We ran DFT (r2SCAN) on Ag3SCl2 [Immm, no. 71] and found that its density of states within about 0.2 eV of the Fermi energy is 0.364 states/eV per atom.

When Sn2ZrSe5Te [P3m1, no. 156] is calculated with DFT (r2SCAN), the density of states within about 0.2 eV of the Fermi energy is 0.133 states/eV per atom.

We ran DFT (r2SCAN) on Mo5Cu2 intermetallic [C2/m, no. 12] and found that its density of states within about 0.2 eV of the Fermi energy is 0.655 states/eV per atom.

When lanthanum platinum germanide (LaPtGe2) [Cmcm, no. 63] ([010] axis strained uniaxially by +3.6%) is calculated with vdW-DF-cx, the density of states within about 0.2 eV of the Fermi energy is 0.372 states/eV per atom.

When hafnium zirconium nitride (HfZr4N5) [I4/mmm, no. 139] ((001) in-plane biaxial strain of +2.4%) is calculated with AM05, the density of states within about 0.2 eV of the Fermi energy is 0.345 states/eV per atom.

We ran hybrid DFT (HSE06) on TiW2Al6 intermetallic [C222, no. 21] (external pressure of 12 GPa) and found that its density of states within about 0.2 eV of the Fermi energy is 0.482 states/eV per atom.

We ran DFT (LDA) on yttrium manganese iron germanide (YMnFeGe2) [I-4m2, no. 119] and found that its density of states within about 0.2 eV of the Fermi energy is 0.513 states/eV per atom, its spin polarization around the Fermi energy is -17.41 %, its maximum site-projected spin moment is 2.093 μ_B, its magnetocrystalline anisotropy energy (positive for an easy axis) is 0.094 meV/atom, its MAE density (easy axis if positive) is 0.985 MJ/m³ and its orbital moment m_orb of the most strongly magnetic element is 0.028 μ_B.

When Ag2CuIn2 intermetallic [C2/m, no. 12] ((010) in-plane biaxial strain of +3%, no out-of-plane cell relaxation) is calculated with DFT (r2SCAN), the density of states within about 0.2 eV of the Fermi energy is 0.301 states/eV per atom, the total energy per atom referenced to zero strain is 15.94 meV/atom and the mean in-plane normal stress in the tension-positive convention is 4.269 GPa.

When Pt2Si3 [P63/mmc] (+2% biaxial strain in the (10-10) plane) is calculated with hybrid DFT (HSE06), the density of states within about 0.2 eV of the Fermi energy is 0.221 states/eV per atom.

When CuCr2SnO6 [R3] is calculated with TPSS (remark: doubtful: the cells may be in different spin or electronic states, so their differences needn't come from the stated change), the density of states within about 0.2 eV of the Fermi energy is 0.865 states/eV per atom, the spin polarization around the Fermi energy is 3.56 % and the maximum site-projected spin moment is 2.778 μ_B.

When zirconium tantalum carbide (Zr4TaC4) [I4/m, no. 87] is calculated with DFT-PBEsol, the density of states within about 0.2 eV of the Fermi energy is 0.468 states/eV per atom.

When HfPt2Se5Te [P3m1] (on the lattice of VPt2Se5Te) is calculated with DFT (LDA), the density of states within about 0.2 eV of the Fermi energy is 0.204 states/eV per atom.

When ZrIr6Al [P4/mmm] (-1% uniaxial strain along [001]) is calculated with vdW-DF-cx, the density of states within about 0.2 eV of the Fermi energy is 0.845 states/eV per atom.

When CsRb3Mn2Sb4 [Amm2] is calculated with DFT (LDA) (remark: doubtful), the density of states within about 0.2 eV of the Fermi energy is 0.654 states/eV per atom.

We ran DFT (LDA) on Ti2MoNi intermetallic [Fm-3m, no. 225] and found that its density of states within about 0.2 eV of the Fermi energy is 0.543 states/eV per atom and its mean magnitude of the group velocity on the Fermi surface is 3.285 10⁵ m/s.

We ran DFT (r2SCAN) on EuAu [Cmcm] (-1.6% biaxial strain in the (001) plane) and found that its density of states within about 0.2 eV of the Fermi energy is 1.278 states/eV per atom, its mean magnitude of the group velocity on the Fermi surface is 2.462 10⁵ m/s, its spin polarization around the Fermi energy is 58.92 %, its maximum site-projected spin moment is 6.565 μ_B, its total energy per atom referenced to zero strain is 3.466 meV/atom and its mean in-plane normal stress in the tension-positive convention is -1.134 GPa.

We ran WC on Ag3Cd intermetallic [Pm-3m, no. 221] and found that its density of states within about 0.2 eV of the Fermi energy is 0.274 states/eV per atom and its mean magnitude of the group velocity on the Fermi surface is 12.67 10⁵ m/s.

When titanium selenide (TiSe2) [R-3m, no. 166] (external pressure of 8 GPa) is calculated with DFT (LDA), the density of states within about 0.2 eV of the Fermi energy is 0.353 states/eV per atom and the mean magnitude of the group velocity on the Fermi surface is 5.072 10⁵ m/s.

We ran DFT-PBEsol on FeMn4Ni4 intermetallic [I4/mmm, no. 139] (remark: not the ground state; doubtful) and found that its density of states within about 0.2 eV of the Fermi energy is 1.334 states/eV per atom.

We ran mBEEF on Pt2CuAl4 intermetallic [R-3m, no. 166] and found that its density of states within about 0.2 eV of the Fermi energy is 0.299 states/eV per atom.

When MgHfPtZn [P42/mmc] (+1.2% biaxial strain in the (001) plane) is calculated with r²SCAN+rVV10, the density of states within about 0.2 eV of the Fermi energy is 0.427 states/eV per atom, the total energy per atom referenced to zero strain is 1.919 meV/atom and the mean in-plane normal stress in the tension-positive convention is 1.214 GPa.

We ran SCAN on BaScB2O6 [R-3] and found that its density of states within about 0.2 eV of the Fermi energy is 0.498 states/eV per atom.

When MgHf2Ni4Al intermetallic [P-3m1, no. 164] is calculated with hybrid DFT (HSE06), the density of states within about 0.2 eV of the Fermi energy is 0.427 states/eV per atom.

We ran optB88-vdW on Pd5Cu3 intermetallic [P4/mmm, no. 123] and found that its density of states within about 0.2 eV of the Fermi energy is 1.153 states/eV per atom.

When Ta2Ru intermetallic [C2/m, no. 12] is calculated with DFT (r2SCAN), the density of states within about 0.2 eV of the Fermi energy is 0.644 states/eV per atom.

When Ni6Ga2Cd intermetallic [C2/m, no. 12] is calculated with HSEsol, the density of states within about 0.2 eV of the Fermi energy is 0.443 states/eV per atom.

We ran DFT-PBEsol on Ge3Si2C [Cm] (-1% biaxial strain in the (001) plane) and found that its density of states within about 0.2 eV of the Fermi energy is 0.113 states/eV per atom, its total energy per atom referenced to zero strain is 2.363 meV/atom and its mean in-plane normal stress in the tension-positive convention is -1.997 GPa.

When IrRh2Co2Pt3 intermetallic [Fmmm, no. 69] (using the IrRh2Co2Ni3 cell parameters) is calculated with SOGGA, the density of states within about 0.2 eV of the Fermi energy is 1.130 states/eV per atom, the spin polarization around the Fermi energy is -7.57 % and the maximum site-projected spin moment is 1.397 μ_B.

When strontium palladium phosphide (SrPdP) [P63/mmc, no. 194] is calculated with hybrid DFT (HSE06), the density of states within about 0.2 eV of the Fermi energy is 0.284 states/eV per atom.

When Ti3Rh2Cu2Al [Pmm2] (on the lattice of Ti3Co2Cu2Al) is calculated with DFT (r2SCAN), the density of states within about 0.2 eV of the Fermi energy is 0.676 states/eV per atom.

We ran OFR2 on TiBi intermetallic [Pm-3m, no. 221] and found that its density of states within about 0.2 eV of the Fermi energy is 1.355 states/eV per atom and its mean magnitude of the group velocity on the Fermi surface is 3.367 10⁵ m/s.

When K2ZrTaO6 [Fm-3m] (+2.25% biaxial strain in the (001) plane, other dimensions held) is calculated with DFT (LDA), the density of states within about 0.2 eV of the Fermi energy is 0.526 states/eV per atom, the total energy per atom referenced to zero strain is 18.21 meV/atom and the mean in-plane normal stress in the tension-positive convention is 9.162 GPa.